crystal; symmetry; method; result
hexagonal NbTaLi₂O₄; P6̄m2; r2SCAN shifted to the HSE06 gap; "refractive index perpendicular to the c axis at 589 nm 3.38; refractive index for 589 nm light polarised parallel to the c-axis 2.14"
hexagonal SnHf₄PN₂; P6̄m2; r2SCAN meta-GGA; "EFG Vzz (Sn) -22.8 ×10²¹ V/m²; Sn-site field-gradient asymmetry parameter 0.00; EFG Vzz (P) 0.72 ×10²¹ V/m²; P-site field-gradient asymmetry parameter 0.00; EFG Vzz (N) -0.27 ×10²¹ V/m²; N-site field-gradient asymmetry parameter 0.00"
monoclinic MnCuCsCl₅; C2/c; r2SCAN+U+rVV10; "hole eff. mass (14° from ab-plane normal) 0.77 mₑ; hole effective mass mh* at 14° from [100] 1.7 mₑ; effective mass of holes in the b direction 4.0 mₑ"
monoclinic V₂MnS₄; C2/m; r2SCAN meta-GGA; "electron effective mass at 7° from the c axis 0.79 mₑ; conduction-band effective mass along b 2.8 mₑ; CB effective mass me* at 7° from the a* direction 2.8 mₑ"
orthorhombic CrMo₃; Cmmm; r2SCAN meta-GGA; "mean Bader effective charge QB of Mo -0.08 e; mean Bader effective charge QB of Cr 0.23 e"
tetragonal Ga₆Zn₂Ca; P4/mmm; r2SCAN meta-GGA; "shortest Zn–Zn bond length 2.44 Å; distance between the nearest zinc and gallium atoms 2.59 Å; shortest Ga–Ga bond length 2.92 Å; distance between the nearest calcium and zinc atoms 3.16 Å"
trigonal Fe₅Si; P3̄m1; r2SCAN meta-GGA; "reflectance at 450 nm 47 %; reflectance at 550 nm 51 %; reflectance at 633 nm 61 %; reflectance at 650 nm 62 %"
cubic IrOsSc₂; Fm3̄m; r2SCAN meta-GGA; "Re εr at 633 nm wavelength -0.18; imaginary permittivity ε″ at 633 nm 17"